DFT results

| crystal | symmetry | functional | ideal polarisation reversal field (upper limit) [MV/cm] |
|---|---|---|---|
| O<sub>7</sub>STe<sub>2</sub> | Pmn2<sub>1</sub>, no. 31 | r²SCAN+rVV10 | 66.6 |
| CaGeN<sub>2</sub> | Pna2<sub>1</sub>, no. 33 | r2SCAN | 38.4 |
| GeN<sub>4</sub>SnZn<sub>2</sub> | Pmn2<sub>1</sub>, no. 31 | r2SCAN | 43.4 |